Computed values

r2SCAN predicts that Ca7ZrTi8N16 (211) in P4mm has a surface energy γ of 1.31 J m-2.
derived from AMSET without the carriers' screening of phonons (r2SCAN's bands fitted to HSE06's, with spin-orbit coupling), and from the phonons' Boltzmann equation (r2SCAN) gives AgScTe2 in P6_3mc (temperature: 900, bands: hse06, carriers: electrons, doping: 19) a maximum n-type thermoelectric figure of merit at 900 K (κL scaled from 300 K) of 2.78.
HSE06+D3 predicts that CuAsTeSe in Pnma has a calculated minimum direct band gap of 1.19 eV, a density ρ of 6.21 g/cm^3 and an E_hull (compound itself excluded from the hull) of 31 meV atom⁻¹.
r2SCAN predicts that BaPbAl4O8 in P2_1 has a density ρ of 4.75 g/cm^3, an E_hull (compound itself excluded from the hull) of 25 meV atom⁻¹ and an energy of cohesion of 6.00 eV/atom.
r2SCAN+U predicts that Cu2MgHfO4 in P2/m has a bulk modulus of 136 GPa.
r2SCAN+rVV10 gives Tl5SrTiNbSe8 in Pc a volume per atom of 30.5 Å^3/atom.
r2SCAN predicts that LaYB4C4 in P4/mbm has a polarization contrast in reflectance at 633 nm of 9 points, an imaginary part of the interband dielectric function averaged over 800–2500 nm of 7.1, a volume-normalized absorption cross-section of a small spherical particle in water, averaged over λ = 700–1350 nm of 19.8 μm² per μm³ and a volume-normalized absorption cross-section of a small spherical particle in water, averaged over λ = 400–700 nm of 18.7 μm² per μm³.
derived from AMSET without the carriers' screening of phonons (r2SCAN's bands fitted to HSE06's, with spin-orbit coupling), and from the phonons' Boltzmann equation (r2SCAN+rVV10) gives Ag3CuSi2Te6 in P1 a figure of merit zT at 300 K and optimal hole doping, with κl from first principles of 0.45.
HSE06, on the structure from r2SCAN+rVV10 predicts that zinc-blende SnSi has an electronic contribution to the relative permittivity at the HSE06 level of 13.66.
r2SCAN gives Cs6Te in Fd-3m a formation energy of -0.33 eV/atom.
r2SCAN+rVV10 gives NaLiV2Mo2O12 in Cm a formation energy of -2.34 eV/atom.
r2SCAN gives Pd4Zn2As (113) in P4/mmm an E_vac − EF of 4.73 eV.
r2SCAN gives Na5NiO4 in Pbca a formation energy of -1.33 eV/atom.
r2SCAN predicts that Ir7Si in P4/mmm has a formation energy of -0.06 eV/atom.
r2SCAN gives AgCuSb2Se4 in C2/c a density ρ of 5.92 g/cm^3, an E_hull (compound itself excluded from the hull) of 9 meV atom⁻¹ and an energy of cohesion of 2.98 eV/atom.
r2SCAN predicts that MnCmO3 in Pnma has a formation energy of -2.88 eV/atom.
r2SCAN predicts that Zr3C2O2 in R-3m has a shear modulus μ of 127 GPa and an elastic modulus of 320 GPa.
r2SCAN gives Cs4Tl2Ti2O7 in P2_1/c a shear modulus μ of 8 GPa and an elastic modulus of 22 GPa.
r2SCAN gives Be8BAsSe2S6 in P3m1 (temperature: 300) a phonon thermal conductivity κph in the direction where it is highest, from the Boltzmann equation with r2SCAN at 300 K of 88.73 W/(m·K), a κL (avg., isotopically pure, 300 K, r2SCAN-BTE) of 86.06 W/(m·K), a Γ_4ph/Γ_total of heat-carrying phonons at 300 K (r2SCAN, BTE) of 4.3 %, a phonon mean free path at 50% cumulative lattice thermal conductivity at 300 K (BTE, r2SCAN) of 132.2 nm, a lattice thermal conductivity along the a axis at 300 K from the Boltzmann transport equation with r2SCAN of 88.73 W/(m·K) and a κph(300 K) parallel to b from the Peierls–Boltzmann equation at the r²SCAN level of 88.73 W/(m·K).
r2SCAN+rVV10 gives SnBi2Sb2 (0001) in R-3m a surface energy γ of 0.43 J m-2.
r2SCAN, for one domain at 0 K predicts that CaGeN2 in Pca2_1 has a magnitude of the longitudinal piezoelectric coefficient d33 along c of 1.5 pC/N.
r2SCAN predicts that Gd8W7Mo5O48 in P1 has a volume per atom of 22.9 Å^3/atom.
r2SCAN gives Sn2TeS in Pmn21 a bulk modulus of 20 GPa.
PBEsol gives Nb5BeSi2 in I4/mcm a bulk modulus of 198 GPa.